V₂Ni in Fmmm, no. 69
functional: r²SCAN+rVV10
mean atomic volume: 12.0 Å³/atom